Relaxed structures from a DFT study of XeF2 adsorbed on bare In0.5Ga0.5As(110)

They can include metastable forms and reference structures, such as a clean host or a free molecule. Learned potentials proposed many of the starting structures, and made any amorphous part.

A slab (As30F2Ga15In15Xe), relaxed in r2SCAN+rVV10 with the first 24 atoms held:
63
Lattice="10.1604 0 0 -0.0606 14.3474 0 0 0 30" pbc="T T F"
As 9.29 2.441 5
As 2.495 7.223 5.001
As 5.863 12.005 5.002
As 2.868 0.101 5.187
As 6.235 4.884 5.186
As 9.6 9.665 5.185
In 0.324 0.246 5.726
In 3.692 5.027 5.726
In 7.057 9.808 5.729
Ga 7.025 2.679 5.833
Ga 0.23 7.46 5.834
Ga 3.598 12.243 5.835
As 5.894 1.146 7.337
In 0.028 3.471 7.277
As 9.26 5.927 7.338
In 3.393 8.253 7.279
As 2.467 10.711 7.339
In 6.761 13.036 7.279
Ga 3.418 1.101 7.382
Ga 6.785 5.884 7.382
Ga -0.008 10.668 7.379
As 2.648 3.445 7.492
As 6.013 8.226 7.495
As 9.381 13.01 7.493
As 5.927 4.764 9.435
As 9.295 9.553 9.436
As 2.5 14.332 9.439
In 6.847 2.305 9.486
As 9.472 2.271 9.534
Ga 3.442 4.692 9.483
In 0.05 7.094 9.485
As 2.675 7.056 9.536
Ga 6.811 9.48 9.479
As 6.045 11.842 9.536
In 3.42 11.873 9.489
Ga 0.015 14.252 9.488
As 2.537 3.521 11.475
As 5.908 8.318 11.454
As 9.268 13.085 11.482
As 6.074 1.013 11.633
Ga 0.071 3.462 11.587
As 9.439 5.806 11.636
Ga 3.451 8.247 11.584
As 2.644 10.586 11.636
Ga 6.803 13.008 11.605
In 3.448 1.064 11.695
In 6.811 5.867 11.678
In 0.015 10.629 11.697
Ga 7.135 2.595 13.133
Ga 0.339 7.393 13.139
Ga 3.712 12.162 13.146
In 0.308 0.257 13.243
In 3.664 5.052 13.233
In 6.978 9.75 13.331
As 9.475 2.605 13.783
As 2.685 7.394 13.782
As 6.052 12.151 13.79
As 6.136 4.653 13.944
As 9.502 9.437 13.961
As 2.717 14.218 13.969
F 6.064 8.378 14.93
Xe 6.899 7.539 16.668
F 7.647 6.775 18.344

A slab (As30F2Ga15In15Xe), relaxed in r2SCAN+rVV10 with the first 24 atoms held:
63
Lattice="10.1604 0 0 -0.0606 14.3474 0 0 0 30" pbc="T T F"
As 9.29 2.441 5
As 2.495 7.223 5.001
As 5.863 12.005 5.002
As 2.868 0.101 5.187
As 6.235 4.884 5.186
As 9.6 9.665 5.185
In 0.324 0.246 5.726
In 3.692 5.027 5.726
In 7.057 9.808 5.729
Ga 7.025 2.679 5.833
Ga 0.23 7.46 5.834
Ga 3.598 12.243 5.835
As 5.894 1.146 7.337
In 0.028 3.471 7.277
As 9.26 5.927 7.338
In 3.393 8.253 7.279
As 2.467 10.711 7.339
In 6.761 13.036 7.279
Ga 3.418 1.101 7.382
Ga 6.785 5.884 7.382
Ga -0.008 10.668 7.379
As 2.648 3.445 7.492
As 6.013 8.226 7.495
As 9.381 13.01 7.493
As 5.902 4.752 9.432
Ga 0.083 14.287 9.446
As 2.544 14.317 9.444
In 6.811 2.285 9.51
As 9.442 2.27 9.523
Ga 3.423 4.703 9.456
As 2.602 7.023 9.47
In -0.011 7.11 9.489
Ga 6.832 9.444 9.493
As 9.322 9.596 9.487
As 6.043 11.808 9.506
In 3.409 11.835 9.58
Ga 7.058 13.126 11.306
As 2.475 3.558 11.403
As 5.811 8.278 11.402
Ga 3.334 8.132 11.522
As 9.477 13.13 11.467
Ga 0.011 3.494 11.564
As 9.343 5.822 11.613
As 6.046 0.965 11.677
In 3.401 1.125 11.687
In 6.726 5.845 11.703
As 2.689 10.496 11.77
In -0.023 10.585 11.861
F 6.776 11.972 12.764
Ga 7.03 2.637 13.149
In 3.504 5.039 13.25
Ga 0.104 7.441 13.173
In 0.213 0.394 13.331
In 6.469 9.876 13.357
As 9.363 2.734 13.771
As 2.494 7.382 13.764
As 5.989 4.667 13.963
As 9.113 9.453 14.023
As 3.839 10.631 13.965
Ga 3.964 13.008 14.132
As 2.661 0.614 14.161
F 5.493 13.58 14.857
Xe 8.672 13.114 15.776
